- As5Zn6 in R-3c: r²SCAN unscreened plasma energy of free electrons 2.73 eV, least unscreened plasma energy over polarisations 2.28 eV, lowest plasmon 15.74 eV, sunlight absorbed by an opaque piece 60 %, daylight through a 10 nm film 32 %, width of hyperbolic range 0.00 eV
- CuNiPdSn in F-43m: r²SCAN unscreened plasma energy of free electrons 7.16 eV, lowest plasmon 13.29 eV, plasmonic quality −ε1/ε2 at 633 nm 0.31, sunlight absorbed by an opaque piece 36 %, daylight through a 10 nm film 39 %, mean interband ε2 from 800 to 2500 nm 5.9
- BCr2 in C2/m: r²SCAN unscreened plasma energy of free electrons 3.78 eV, least unscreened plasma energy over polarisations 3.28 eV, sunlight absorbed by an opaque piece 39 %, daylight through a 10 nm film 13 %, width of hyperbolic range 0.00 eV, mean interband ε2 from 800 to 2500 nm 48
- MnNiRuAl in F-43m: r²SCAN unscreened plasma energy of free electrons 1.95 eV, lowest plasmon 17.50 eV, sunlight absorbed by an opaque piece 45 %, daylight through a 10 nm film 20 %, mean interband ε2 from 800 to 2500 nm 29
- AsCa2Pt3 in R-3m: r²SCAN unscreened plasma energy of free electrons 5.35 eV, least unscreened plasma energy over polarisations 4.25 eV, lowest plasmon 12.18 eV, plasmonic quality −ε1/ε2 at 633 nm 0.59, sunlight absorbed by an opaque piece 32 %, daylight through a 10 nm film 33 %
- Mg2Ni2Y5 in Cmce: r²SCAN unscreened plasma energy of free electrons 2.22 eV, least unscreened plasma energy over polarisations 1.83 eV, lowest plasmon 12.06 eV, plasmonic quality −ε1/ε2 at 633 nm 0.30, sunlight absorbed by an opaque piece 40 %, daylight through a 10 nm film 28 %
- AgAu4Cu in Cmmm: r²SCAN unscreened plasma energy of free electrons 8.20 eV, least unscreened plasma energy over polarisations 7.93 eV, plasmonic quality −ε1/ε2 at 633 nm 1.9, sunlight absorbed by an opaque piece 20 %, daylight through a 10 nm film 46 %, width of hyperbolic range 0.00 eV
- FePtRuTa in Pmmm: r²SCAN unscreened plasma energy of free electrons 4.71 eV, least unscreened plasma energy over polarisations 4.51 eV, lowest plasmon 14.00 eV, sunlight absorbed by an opaque piece 42 %, daylight through a 10 nm film 11 %, width of hyperbolic range 0.00 eV